DFT results

Co2ReGa (Fm-3m); MS2; net spin moment 0.95 μB per atom